Simulation summary

formula & case & theory & remark & initial-state O 1s binding-energy shift (relative to its element's mean in the defect-free film) [eV] & initial-state O 1s binding-energy shift (relative to the same atom without the defect) [eV] \\
\hline
a-InGaZnO$_{4}$ (low density, 5.24 g/cc) & O atom (bonded to 2 In, 1 Ga and 1 Zn; 2.61 Å from the defect) at interstitial H (charge -1; as H on metal; nearest metals In at 1.8 Å, Zn at 2.7 Å, Zn at 2.7 Å, Ga at 2.9 Å and Ga at 3.3 Å) & r2SCAN meta-GGA & not checked against measurements; a learned potential made the glass; usually not the lowest form at this charge; without the cell's charged background, about 0.2 eV higher per unit of positive charge; with the core hole its sign may differ & 0.54 & -0.08 \\
a-In–Ga–Zn–O with cation ratio In:Ga:Zn = 2:1:1 & O atom (bonded to 2 In and 1 Ga; 2.26 Å from the defect) at an O vacancy holding two H (charge +2; as one H on metal and a hydroxyl; the missing O was bonded to 4 In; nearest metals In at 2.0 Å, In at 2.3 Å, In at 2.4 Å, In at 2.7 Å and In at 3.6 Å) & r2SCAN meta-GGA & not checked against measurements; a learned potential made the glass; without the cell's charged background, about 0.2 eV higher per unit of positive charge; with the core hole its sign may differ & -0.09 & 0.11 \\